r²SCAN run on CoPdNi10 in Imm2, no. 44, neutral antisite Pd on the Ni sublattice (site 6 of 7), cell size N_atoms = 36 finished: density of states N(E) averaged over approximately E_F ± 0.4 eV = 1.314 states/eV per atom, spin polarization near the Fermi level = -77.60 %, cell spin magnetic moment = 28.32 μB, largest on-site spin moment = 2.074 μB
r²SCAN+rVV10 run on ScRhCoIn in F-43m, no. 216, neutral missing Sc atom, cell size N_atoms = 32 finished: density of states N(E) averaged over approximately E_F ± 0.4 eV = 0.444 states/eV per atom
GGA-PBEsol run on Ti10Ga3As3 in P-62m finished: density of states N(E) averaged over approximately E_F ± 0.4 eV = 0.763 states/eV per atom
r²SCAN run on Ti5Ru4Cu in P4/m, neutral Ti vacancy (next to 8 Ru), 30-atom cell finished: density of states N(E) averaged over approximately E_F ± 0.4 eV = 0.570 states/eV per atom
DFT-LDA run on Zr5P2S4 in R-3m, no. 166, neutral missing S atom (6-fold site), cell size N_atoms = 33 finished: density of states N(E) averaged over approximately E_F ± 0.4 eV = 0.453 states/eV per atom
r²SCAN run on V6AuSi in Pm-3, no. 200, neutral missing Si atom, cell size N_atoms = 32 finished: density of states N(E) averaged over approximately E_F ± 0.4 eV = 1.157 states/eV per atom, cell spin magnetic moment = 0.000 μB, largest on-site spin moment = 0.000 μB
r²SCAN-L run on InTe in Fm-3m (remark: doubtful: the k-mesh, or the interpolation on it, may be too coarse) finished: density of states N(E) averaged over approximately E_F ± 0.4 eV = 0.473 states/eV per atom
r²SCAN run on HfMnPd14 in P4/mmm, neutral Pd vacancy (site 1 of 5), 32-atom cell (remark: doubtful: the average over energy may be far from the value at the Fermi level itself, and can even change the other way) finished: density of states N(E) averaged over approximately E_F ± 0.4 eV = 0.926 states/eV per atom
WC run on MoPd6Zn in P4/mmm, no. 123, neutral missing Mo atom, cell size N_atoms = 32 finished: density of states N(E) averaged over approximately E_F ± 0.4 eV = 0.794 states/eV per atom
r²SCAN+SOC run on V2RhPt in Cmmm, no. 65, neutral antisite vanadium on the Pt sublattice, cell size N_atoms = 32 finished: density of states N(E) averaged over approximately E_F ± 0.4 eV = 0.921 states/eV per atom
MS-B86bl run on L12 Pt3Ag, Ta-for-Pt substitution, 1 out of 24 finished: density of states N(E) averaged over approximately E_F ± 0.4 eV = 0.759 states/eV per atom
DFT-LDA run on YCoGa5 in P4/mmm, no. 123, Fe-for-Co substitution, 1 out of 4 finished: density of states N(E) averaged over approximately E_F ± 0.4 eV = 0.346 states/eV per atom